First-principles data

Formula  Symmetry  Functional  Result
barium uranium oxide (Ba₂UO₅)  C2/c, No. 15  DFT-r2SCAN  electron density of states mass 25 m_e; effective density of conduction states at 300 K 3.2e+21 per cm³; distance to the next conduction band 0.00 eV; hole mass 4.6 m_e; hole density of states mass 10 m_e; effective density of valence states at 300 K 8.2e+20 per cm³
RbC₆HO₄Cl₂·2H₂O  P2₁/c, No. 14  r2SCAN+rVV10  electron density of states mass 6.9 m_e; effective density of conduction states at 300 K 4.6e+20 per cm³; distance to the next conduction band 0.00 eV; hole mass 9.6 m_e; hole density of states mass 9.8 m_e; effective density of valence states at 300 K 7.8e+20 per cm³
Rb₃BP₂  C2/c, No. 15  r2SCAN+rVV10  electron density of states mass 1.2 m_e; effective density of conduction states at 300 K 3.5e+19 per cm³; distance to the next conduction band 0.32 eV; hole mass 2.6 m_e; hole density of states mass 3.8 m_e; effective density of valence states at 300 K 1.8e+20 per cm³
cesium tin molybdenum fluoride (CsSn₂MoF₈)  P-1, No. 2  r2SCAN+U  electron density of states mass 0.72 m_e; effective density of conduction states at 300 K 1.5e+19 per cm³; distance to the next conduction band of its spin 1.42 eV; distance to the conduction bottom of the other spin 0.05 eV; hole mass 3.0 m_e; hole density of states mass 2.4 m_e
potassium hexabromorhenate(IV)  C2/m, No. 12  r2SCAN+rVV10  electron density of states mass 2.6 m_e; effective density of conduction states at 300 K 1.1e+20 per cm³; distance to the next conduction band of its spin 0.15 eV; hole mass 2.0 m_e; hole density of states mass 3.1 m_e; effective density of valence states at 300 K 1.4e+20 per cm³
β-CrPO4  Cmcm  r2SCAN+U  electron density of states mass 6.6 m_e; effective density of conduction states at 300 K 4.2e+20 per cm³; distance to the next conduction band of its spin 0.00 eV; hole mass 7.1 m_e; hole density of states mass 9.9 m_e; effective density of valence states at 300 K 7.8e+20 per cm³
CsRb2WCl8  P-1  r2SCAN+U+rVV10  electron density of states mass 4.9 m_e; effective density of conduction states at 300 K 2.8e+20 per cm³; distance to the next conduction band of its spin 0.02 eV; hole mass 6.3 m_e; hole density of states mass 9.8 m_e; effective density of valence states at 300 K 7.7e+20 per cm³
lead zinc fluoride (Pb₂ZnF₆)  P4₂/ncm, No. 138  DFT-r2SCAN  electron density of states mass 0.78 m_e; effective density of conduction states at 300 K 1.7e+19 per cm³; distance to the next conduction band 0.20 eV; hole mass 1.5 m_e; hole density of states mass 3.1 m_e; effective density of valence states at 300 K 1.4e+20 per cm³